DFT results

monoclinic MoTe (space group #12) by r²SCAN+rVV10 → energy of formation -0.3 eV per atom
triclinic GeTeSe4 (space group #1) by r²SCAN+rVV10 → energy of formation -0.1 eV per atom
monoclinic Sb2SiSe5 (space group #11) by r²SCAN+rVV10 → energy of formation -0.3 eV per atom
monoclinic TiSc2SrS6 (space group #8), no spin by r2SCAN → energy of formation -2.0 eV per atom
CaSc2Si2 (space group P4/mbm) by r2SCAN → energy of formation -0.7 eV per atom
trigonal Al2Ga4Au3 (space group #164) by r2SCAN → energy of formation -0.3 eV per atom
cubic MoN9 (space group #221) by r2SCAN → energy of formation 0.5 eV per atom
Ba3V4Ag3 (space group Cmmm) by r2SCAN → energy of formation 0.2 eV per atom
GeW2O6 (space group I4/mmm) by r2SCAN → energy of formation -1.8 eV per atom
monoclinic RuRhBiO6 (space group #14) by r²SCAN+rVV10 → energy of formation -1.1 eV per atom
monoclinic MnCaS2 (space group #15) by r²SCAN+rVV10 → energy of formation -1.7 eV per atom
MnFeAl4 (space group P4/mmm) by r2SCAN → energy of formation -0.2 eV per atom
monoclinic WSr2O4S (space group #15) by r2SCAN → energy of formation -2.7 eV per atom
rhombohedral Cr3Se4 (space group #148) by r2SCAN → energy of formation -0.7 eV per atom
trigonal TiGaO3 (space group #162) by r²SCAN+U → energy of formation -2.7 eV per atom
HfTi2O6 (space group P42/mnm) by r2SCAN → energy of formation -3.4 eV per atom
orthorhombic Y2RuO7 (space group #26) by r²SCAN+rVV10 → energy of formation -2.3 eV per atom
monoclinic ZrY2GeSe6 (space group #12) by r²SCAN+rVV10 → energy of formation -1.5 eV per atom
hexagonal niobium monocarbide (space group #194), no spin by r2SCAN → energy of formation -0.6 eV per atom [measured: NbC (NaCl type, Fm-3m): formation enthalpy = -33 kcal/mol, or -0.716 eV/atom (298 K)]
orthorhombic NiFeB (space group #69) by r2SCAN → energy of formation -0.2 eV per atom
TaFe2As3 (space group Pmc21) by r²SCAN+rVV10 → energy of formation -0.3 eV per atom
DyVO4 (space group Cmc21) by r2SCAN → energy of formation -3.1 eV per atom
Y4Mn3Co3Al2 (space group P-6m2) by r2SCAN → energy of formation -0.2 eV per atom
triclinic AlGa3O6 (space group #2) by r2SCAN → energy of formation -2.4 eV per atom